crystal  case  method  remark  result
SiC (polytype 4H, P63mc) with 7.6×10²⁰ cm⁻³ of S impurities at 1.56% occupancy of the Si sublattice  periodic array of neutral dopants, site beside 4 C (hexagonal), at the undoped r2SCAN lattice, site symmetry m  DFT (r2SCAN)  not checked against measurements; another form is close in energy, and other methods may prefer it  mean nearest-neighbor distance of S 2.003 Å; shortest nearest-neighbor distance of S 1.791 Å; longest nearest-neighbor distance of S 2.608 Å; displacement of S from the lattice site 0.60 Å; mean nearest-neighbor distance of the replaced atom in the undoped host 1.888 Å; mean linear lattice strain if the cell were freed 0.065 %
otherwise clean Si(001)-2×1, with its top layer of Ge  reaction AsH* → As* + H* (decomposition of an adsorbed fragment; the group's H moves to a surface Ge atom that is bonded to its site) bridging neighbouring atoms of two dimers in one row (Ge and Ge), 2.36 nm² cell  transition-state theory on HSE06-D3(BJ)//r2SCAN+rVV10  r2SCAN+rVV10 missed its lab check on barriers  log10 of the rate constant of crossing the barrier in s⁻¹ (400 °C) 4.7; log10 of the rate constant of crossing the barrier in s⁻¹ (600 °C) 6.6; log10 of the rate constant of crossing the barrier in s⁻¹ (800 °C) 7.7; log10 of the rate constant of crossing the barrier in s⁻¹ (1000 °C) 8.5
4H-SiC(0001), with one OH on each top Si atom  ordered monolayer of the aminosilane C12H29NSi (O-H* + R-SiMe2(NMe2) → O-SiMe2R* + HNMe2, R = octyl), surface density 2.44 molecules per nm², 1 in each cell  rev-vdW-DF2  not checked against measurements; on the hexagonally stacked one of this polytype's two terraces  reaction energy per molecule (from the uncoated surface and the gas, negative if favourable) -0.55 eV; reaction energy per area (from the uncoated surface and the gas, negative if favourable) -1.4 eV/nm²
monoclinic zirconium oxide  substitutional lead impurity at the zirconium site, charge +1, spin 1/2, about C1 symmetry, nucleus: Zr with 7 O at 2.06 to 2.28 Å, 2.13 Å from the atom with the most spin  hybrid DFT (HSE06)  the isotropic part is numerically unsure by about 3 MHz; the isotropic part lacks core polarization  isotropic ⁹¹Zr hyperfine coupling a 8.94 MHz